Calculated properties

gas-phase formation of Sn(CH₃CH₂O)Cl₃ and HCl from SnCl₄ and CH₃CH₂OH by protonolysis
functional: ωB97X-D3(BJ)
reaction entropy ΔSr (298 K, 1 bar): -5.9 J/(mol K)
ΣZPE(products) − ΣZPE(reactants): -10.3 kJ mol⁻¹

zb-ZnS(110) with one H₂S per outermost Zn, 1/3 dissociated into SH + H, C atom (in C2H8N, which has no bond to the surface; bonded to 3 H and N; one of 2 alike) of reacted HNMe2 (turned into C2H8N (with H from the slab, with no bond to the surface)), at a coverage of 0.82/nm²
functional: r2SCAN on r2SCAN+rVV10 geometries
remark: the surface is metastable, as it has a lower form; other products may be lower
Bader atomic charge q(C) in the electronic ground state: 0.24 e
final-state partial charge on C from Bader analysis, including the charge of the core hole: -0.81 e
number of electrons gained by the adsorbate on core-hole formation from Bader analysis, which overestimates the charge transfer: 0.15
max–min spread in initial-state C 1s chemical shifts among like atoms: 0.18 eV

MoP [P6̄m2], Nᵢ defect, most favorable site, N coordination: 1 P + 3 Mo, host P off-lattice, referenced to NH₃ with H₂ as product
functional: r2SCAN meta-GGA
remark: not checked against measurements
solution energy without ZPE correction: 3.48 eV
dissolution energy including zero-point vibrational energy: 3.09 eV

O diffusion into the Al-terminated NiAl(100) surface, most weakly bound O adatom at a coverage of 10.6 atoms/nm² (7 per cell), the rest remaining adsorbed, from its most stable surface site to its most stable subsurface site within 2.15 Å of the surface
functional: r2SCAN+rVV10 on rescaled rev-vdW-DF2 geometries
remark: not checked against measurements; the layer reconstructs the surface, and other reconstructions may be lower; metastable, as a structure with a displaced host atom lies lower; a whole plane shifted sideways, so it may depend on the slab's size; the saddle leads to a state with a displaced host atom
effective barrier for the overall process, ZPE not included: 1.55 eV